First-principles data

GAM run on KYS2 in #166, +2% biaxial strain in the (11-20) plane finished: average electronic part of the relative permittivity = 4.434, static refractive index n(0) averaged over directions = 2.106
PBEsol run on SrPbSn2O6 in #146 finished: average electronic part of the relative permittivity = 4.780, static refractive index n(0) averaged over directions = 2.186, extraordinary minus ordinary refractive index = -0.013
r2SCAN+D3(BJ)-ATM run on Li4HfPtO6 in #5 finished: average electronic part of the relative permittivity = 4.334, static refractive index n(0) averaged over directions = 2.082
SOGGA11 run on calcium dioxide in #15, +3% uniaxial strain along [010] finished: average electronic part of the relative permittivity = 3.224, static refractive index n(0) averaged over directions = 1.796 [experimental value: unstrained CaO2 (tetragonal, I4/mmm): refractive index 1.895 (at 589 nm)]
r2SCAN run on Zn2Cd3Se2Te3 in Imm2, at 2 GPa (remark: doubtful) finished: average electronic part of the relative permittivity = 7.263, static refractive index n(0) averaged over directions = 2.695
PBEsol run on ZnCdSi2P3As in #1 (remark: doubtful) finished: average electronic part of the relative permittivity = 11.61, static refractive index n(0) averaged over directions = 3.408
r2SCAN+D4 run on Mg2SbAsO6 in #63 finished: average electronic part of the relative permittivity = 3.331, static refractive index n(0) averaged over directions = 1.825
PBEsol run on palmierite-type strontium orthovanadate finished: average electronic part of the relative permittivity = 3.913, static refractive index n(0) averaged over directions = 1.978, extraordinary minus ordinary refractive index = 0.012
PBEsol run on K2PdO3 in C2/m (remark: doubtful) finished: average electronic part of the relative permittivity = 6.948, static refractive index n(0) averaged over directions = 2.636
r2SCAN run on BaHfV2O8 in #164, +2% biaxial strain in the (10-10) plane, other dimensions held finished: average electronic part of the relative permittivity = 3.542, static refractive index n(0) averaged over directions = 1.882
PBEsol run on Cd3ZnTeS3 in Pmm2 (remark: doubtful) finished: average electronic part of the relative permittivity = 7.205, static refractive index n(0) averaged over directions = 2.684
r2SCAN run on Swarts reagent in #63 finished: average electronic part of the relative permittivity = 3.065, static refractive index n(0) averaged over directions = 1.751 [experimental value: SbF3 (Ama2): refractive index 1.62 (at 589 nm, middle principal value)]